DFT results

| crystal | symmetry | system | method | remark | result |
|---|---|---|---|---|---|
| InGaSeTe | P-6m2 | Bi substituting for Se, 25% Bi | PBE+D3 | doubtful | net μ_spin per cell 0.187 μ_B; highest spin magnetic moment among all atomic sites 0.159 μ_B |
| As2Se3 | C2/m | sheet, 2 layers | r2SCAN+rVV10 | - | E_vac − E_CBM 4.42 eV |
| In2GaAl2As5 | R3m | (11-20) surface, 8.3 Å film | GGA-PBEsol | - | surface energy 0.61 J/m² |
| Sr2TiSnO6 | I4/m | (100) surface, 8.5 Å film | PBE0 | - | theoretical minimum vertical band gap 4.679 eV |